Simulation summary

We ran r2SCAN+rVV10 on the reaction BCl3(g) + H* → BCl2* + HCl(g) (exchange with a surface group; the two bonds swap partners) at a surface Si atom on H-terminated Si(110) (surface cell area 1.25 nm²) and found that its change in activation energy on including ZPE, with the adsorbed state as the initial state is -0.08 eV, its zero-point energy correction to the transition-state energy relative to the separated reactants is -0.06 eV, its ZPE shift of the initial-state adsorption energy (before reaction) is 0.01 eV and its change in the reaction energy on including ZPE, for separated reactants going to separated products is -0.04 eV.

We ran r2SCAN+rVV10 on the reaction O-Ru(C5H5)* + H2O → O-Ru(OH)* + CpH (co-reactant's ligand exchange; following O-H* + RuCp2 → O-Ru(C5H5)* + CpH; the grafted Ru is bonded to one O and one OH of the surface) on low-cristobalite SiO₂(101) with 4.9 single silanol groups per square nanometre (surface cell area 1.63 nm²) and found that its change in activation energy on including ZPE, with the adsorbed state as the initial state is -0.19 eV, its zero-point energy correction to the transition-state energy relative to the separated reactants is -0.07 eV, its ZPE shift of the initial-state adsorption energy (before reaction) is 0.12 eV and its change in the reaction energy on including ZPE, for separated reactants going to separated products is 0.02 eV.

We ran r2SCAN+rVV10 on the etch step (*Ge)3GeH + HF(g) + HF(g) → (*Ge)3GeF + HF(g) + H2(g) (HF replacing H, with a second HF as the proton's relay) on Ge(111), with one H on each top Ge atom (1.25 nm² cell) and found that its ΔE_ZPE, adsorbed reactant to TS is -0.10 eV, its ZPE correction to the transition-state energy relative to the separated reactants is 0.01 eV, its zero-point energy correction to the co-adsorption energy of the two reactant molecules is 0.11 eV and its ZPVE term in ΔEr (sep. reactants → sep. products) is -0.12 eV.

We ran r2SCAN+rVV10 on the reaction GeH4(g) + Cl* → H* + GeH3Cl(g) (exchange with a surface group; the two bonds swap partners) at a surface Si atom on Cl-terminated Si(001)-(2×1) with one subsurface Ge atom directly below the reaction site (surface cell area 2.36 nm²) and found that its change in activation energy on including ZPE, with the adsorbed state as the initial state is 0.00 eV, its zero-point energy correction to the transition-state energy relative to the separated reactants is 0.02 eV, its ZPE shift of the initial-state adsorption energy (before reaction) is 0.02 eV and its change in the reaction energy on including ZPE, for separated reactants going to separated products is 0.03 eV.

We ran r2SCAN+rVV10 on the reaction CH3* + H* → CH2* + H2(g) (elimination from an adsorbed fragment; the group's H leaves with the other site's H, and its C atom bonds to that site) at two neighbouring atoms of a step's edge (Si-CH3 and Si-H) on H-covered 4H-SiC(0001̄) with bilayer steps, apart from the reacting sites (surface cell area 2.62 nm²) and found that its ΔZPE‡ is -0.20 eV and its zero-point vibrational energy (ZPVE) correction to the reaction energy for forming the separated products is -0.25 eV.

We ran r2SCAN+rVV10 on the reaction HfCp(NMe2)3 → Hf(C5H5)(NMe2)2* + NMe2* (dissociative adsorption) on adsorbate-free monoclinic HfO₂(1̄11) (surface cell area 1.31 nm²) (remark: a more strongly bound state lies off this path; the saddle covers only a later part of the step; the saddle may be that of another motion) and found that its change in activation energy on including ZPE, with the adsorbed state as the initial state is -0.04 eV.